Compound	Space group	Functional	Remark	Result
Ba3Cd2Sb2F4	I4/mmm	r2SCAN+rVV10	-	cell volume per atom 23.9 A^3/atom
P63/mmc Ru(10-10) on P63/mmc Re(10-10), fit 4	-	r2SCAN+rVV10	-	work of separation W$_{sep}$ 7.14 J m-2; shortest nearest-neighbor distance across the interface 2.68 Å; work function difference (Ru minus Re) 0.00643 eV
Pm-3m BaSnO3(100) on Amm2 BaTiO3(100)	-	r2SCAN+rVV10 with HSE06 band edges	-	hole barrier from BaSnO$_3$ into BaTiO$_3$ -0.383 eV; electron barrier from BaTiO$_3$ into BaSnO$_3$ -1.31 eV
Fm$\bar{3}$m NaCl (100)/I4/mmm Ca$_4$P$_2$O (001) stack	-	r2SCAN+rVV10 with HSE06 band edges	-	hole barrier from NaCl into Ca$_4$P$_2$O -4.02 eV; electron barrier from Ca$_4$P$_2$O into NaCl 0.632 eV
Fm$\bar{3}$m TbAs (100) on Pnnm CuSe$_2$ (101)	-	r2SCAN+rVV10	-	work of separation W$_{sep}$ 0.740 J m-2; shortest nearest-neighbor distance across the interface 2.40 Å; work function difference (TbAs minus CuSe$_2$) -1.22 eV
In$_{0.125}$Ga$_{0.875}$As$_{0.125}$Sb$_{0.875}$/AlSb$_{0.625}$As$_{0.375}$, strained to GaSb (001)	-	HSE06+SOC	-	electron barrier from In0.125Ga0.875As0.125Sb0.875 into AlSb0.625As0.375 0.394 eV; hole barrier from In0.125Ga0.875As0.125Sb0.875 into AlSb0.625As0.375 0.529 eV; calculated bandgap of In$_{0.125}$Ga$_{0.875}$As$_{0.125}$Sb$_{0.875}$ 0.404 eV; calculated bandgap of AlSb0.625As0.375 1.33 eV
P2/c ScTaO$_4$ (110)/Ia$\bar{3}$ Y$_2$O$_3$ (110) stack	-	r2SCAN+rVV10 with HSE06 band edges	-	hole barrier from ScTaO$_4$ into Y$_2$O$_3$ -0.0916 eV; electron barrier from Y$_2$O$_3$ into ScTaO$_4$ 0.0226 eV
Fm$\bar{3}$m LiF (100) on P$\bar{4}$m2 HgCdTe$_2$ (001) [zincblende (100)]	-	r2SCAN+rVV10	-	work of separation W$_{sep}$ 0.214 J m-2; shortest nearest-neighbor distance across the interface 2.86 Å; interface dipole potential step ΔV -0.694 eV
F$\bar{4}$3m ZnTe (110) on Pnma BaCeO$_3$ (001)	-	r2SCAN+rVV10	-	work of separation W$_{sep}$ 1.09 J m-2; shortest nearest-neighbor distance across the interface 1.93 Å; interface dipole potential step ΔV 1.59 eV
Fm$\bar{3}$m Pt (100) on Fm$\bar{3}$m BaTe (100)	-	r2SCAN+rVV10	-	shortest nearest-neighbor distance across the interface 2.62 Å; interface dipole potential step ΔV 2.79 eV
Fm$\bar{3}$m K$_2$Se (111)/Pnma Sr$_2$Ge (100) stack	-	r2SCAN+rVV10 with HSE06 band edges	-	hole barrier from K$_2$Se into Sr$_2$Ge -3.05 eV; electron barrier from Sr$_2$Ge into K$_2$Se -0.878 eV
Pnma YScO$_3$ (100)/Amm2 BaTiO$_3$ (010) stack, lattice match 2	-	r2SCAN+rVV10 with HSE06 band edges	-	hole barrier from YScO$_3$ into BaTiO$_3$ -0.0535 eV; electron barrier from BaTiO$_3$ into YScO$_3$ 2.73 eV
Fm-3m Ar(110) on P-31m BaSb2O6(10-12), fit 2	-	r2SCAN+rVV10	-	work of separation W$_{sep}$ 0.101 J m-2; shortest nearest-neighbor distance across the interface 3.18 Å; interface dipole potential step ΔV -0.0600 eV
P4/nmm LiOH(001) on Fd-3m Si(100)	-	r2SCAN+rVV10 with HSE06 band edges	-	hole barrier from LiOH into Si -1.41 eV; electron barrier from Si into LiOH 3.66 eV
single-layer α-In$_2$Se$_3$ (octahedral In down)/Mo (100)	-	r2SCAN+rVV10 with HSE06 band edges	the sheet didn't stay whole; this method failed a lab check: a barrier's change between two contacts, against spectra	Φ$_{Bn}$ 0.0797 eV; Φ$_{Bp}$ 1.46 eV
Fm$\bar{3}$m LiF (100) on I4/mcm KN$_3$ (001), lattice match 2	-	r2SCAN+rVV10	-	work of separation W$_{sep}$ 0.213 J m-2; shortest nearest-neighbor distance across the interface 2.40 Å; interface dipole potential step ΔV 0.111 eV
single-layer PtTe$_2$/Td-WTe$_2$	-	r2SCAN+rVV10 with HSE06 band edges	this method failed a lab check: a barrier's change between two contacts, against spectra	Φ$_{Bn}$ 0.857 eV; Φ$_{Bp}$ -0.206 eV
film of Ag (111) on rock salt-type TiN (001)	-	r2SCAN+rVV10	-	work of separation W$_{sep}$ 1.40 J m-2; adhesion work (no more than twice the surface energy of the metal) 1.40 J m-2; angle of contact 82.6 degrees; vertical distance across the interface 2.75 Å
Fm$\bar{3}$m LiCl (100)/I4/mcm KInTe$_2$ (110) stack	-	r2SCAN+rVV10 with HSE06 band edges	-	hole barrier from LiCl into KInTe$_2$ -3.86 eV; electron barrier from KInTe$_2$ into LiCl 2.43 eV
F$\bar{4}$3m CuBr (100) on F$\bar{4}$3m BeTe (100), lattice match 2	-	r2SCAN+rVV10	-	work of separation W$_{sep}$ 1.35 J m-2; shortest nearest-neighbor distance across the interface 2.40 Å; interface dipole potential step ΔV -0.189 eV
P6$_3$/mmc Ru (10$\bar{1}$1) on Cm B$_4$C (010)	-	r2SCAN+rVV10	this method failed a lab check: work of separation	work of separation W$_{sep}$ 4.56 J m-2
film of Cd (0001) on wolframite-type ZnWO$_4$ (010)	-	r2SCAN+rVV10	-	vertical distance across the interface 2.66 Å
single-layer arsenene/RuO$_2$ (110)	-	r2SCAN+rVV10	-	work of adhesion W$_{adh}$ for rigid separation 1.48 J m-2; out-of-plane spacing between the 2D layer and the electrode 1.44 Å; contact work function 5.47 eV; vacuum level change (sheet-covered minus bare surface) -1.20 eV
R$\bar{3}$c Ga$_2$O$_3$ (0001) on R$\bar{3}$ ZnPdF$_6$ (0001), lattice match 2	-	r2SCAN+rVV10	-	work of separation W$_{sep}$ 1.62 J m-2; shortest nearest-neighbor distance across the interface 1.99 Å; interface dipole potential step ΔV -1.86 eV
Fm-3m NaCl(100) on P-4m2 AlInP2(100) [zincblende (110)], fit 2	-	r2SCAN+rVV10 with HSE06 band edges	-	hole barrier from NaCl into AlInP$_2$ -3.32 eV; electron barrier from AlInP$_2$ into NaCl 1.18 eV
Fm-3m LaBi(100) on P42/mnm SnO2(110)	-	r2SCAN+rVV10	-	shortest nearest-neighbor distance across the interface 2.28 Å; interface dipole potential step ΔV -2.23 eV
C2/m In$_2$Ge$_2$O$_7$ (010) on R$\bar{3}$m Sb$_2$Te$_3$ (0001)	-	r2SCAN+rVV10	-	work of separation W$_{sep}$ 0.480 J m-2; shortest nearest-neighbor distance across the interface 2.91 Å; interface dipole potential step ΔV 0.861 eV
P6$_3$mc AlN (10$\bar{1}$0)/Pnma YAlO$_3$ (110) stack	-	r2SCAN+rVV10 with HSE06 band edges	-	hole barrier from AlN into YAlO$_3$ 1.24 eV; electron barrier from YAlO$_3$ into AlN -0.474 eV
NaTa2Mo2C4F	P4/nmm	r2SCAN, for its lowest face	-	surface energy 0.32 J m-2; work function Φ 3.02 eV
Fm$\bar{3}$m CsF (100)/R$\bar{3}$m LiRhO$_2$ (10$\bar{1}$4) stack	-	r2SCAN+rVV10 with HSE06 band edges	-	hole barrier from CsF into LiRhO$_2$ -3.50 eV; electron barrier from LiRhO$_2$ into CsF 0.465 eV
P4/nmm SnO (001)/P3$_1$21 Se (10$\bar{1}$0) stack	-	r2SCAN+rVV10 with HSE06 band edges	-	hole barrier from SnO into Se 0.933 eV; electron barrier from Se into SnO -0.400 eV
a-Al$_{0.7}$Ba$_{0.3}$O$_{0.82}$N$_{0.35}$ deposited on GaN	-	r2SCAN with hybrid band edges	a learned potential made the glass; this method failed a lab check: barrier for electrons	electron barrier from GaN into Al$_{0.7}$Ba$_{0.3}$O$_{0.82}$N$_{0.35}$ 1.46 eV